Simulation summary

formula & symmetry & system & theory & remark & result & experiment \\
\hline
ordered MgS$_{0.5}$Se$_{0.5}$ & P$\bar{4}$m2 & - & PET-OMAD-S+D3(BJ) (machine-learned potential) & - & shear modulus (VRH average) 13.15 GPa; VRH-averaged elastic modulus E 36.53 GPa; single-crystal elastic constant C11 78.55 GPa; single-crystal elastic constant C12 36.62 GPa; single-crystal elastic constant C13 49.90 GPa; single-crystal elastic constant C33 62.10 GPa & - \\
Ge$_{11}$Sn & Cm & - & SevenNet-0 (machine-learned potential) & without LO-TO splitting & highest-frequency Γ mode without LO–TO splitting 203 1/cm & - \\
YSc2N3 & I4/mmm & - & DFT-PBEsol & - & atomic volume 12 Å³/atom & - \\
alpha-AlF3 & R-3c & on the lattice of GaF3 & rSCAN & doubtful & hole conductivity effective mass (directional harmonic mean) 3.369 m_e & - \\
Sn2SiGeO8 & Cmmm & at 4 GPa & DFT (LDA) & - & hole conductivity effective mass (directional harmonic mean) 1.372 m_e & - \\
CsLuHf$_{2}$O$_{6}$ & Amm2 & external pressure of 1.5 GPa & MACE-MPA-0+D3(BJ) (machine-learned potential) & - & atomic volume 14 Å³/atom & - \\
51R-SiC & - & - & DFT-r2SCAN & doubtful: it includes the strain energy of another functional's geometry & formation enthalpy -0.4 eV/atom & SiC (cubic, beta, F-43m): formation enthalpy = -65.3 kJ/mol (298.15 K) \\
PtCo$_{2}$Ni & P3m1 & -2.4% axial strain in the [1$\bar{1}$00] direction & DFT-PBEsol & - & net magnetic moment μ 1.1 μB per atom & - \\
ZrSnS4 & - & sheet, +2% uniaxial strain in its plane, at right angles to a shortest lattice vector, other dimensions held & DFT-PBE & - & electron affinity (EA) 6.3 eV & - \\
InGa$_{3}$NSb$_{3}$ & R3m & - & PET-OMAD-S (machine-learned potential) & without LO-TO splitting & highest-frequency Γ mode without LO–TO splitting 427 1/cm & - \\
La3Al & Pm-3m & - & DFT (LDA) & - & near-Fermi-level density of states (DOS, window half-width ≈ 0.2 eV) 1.238 states/eV per atom; average Fermi velocity 3.491 10⁵ m/s & - \\
LuOBiS$_{2}$ & P4/nmm & - & PBE+D3(BJ) & - & atomic volume 21 Å³/atom & - \\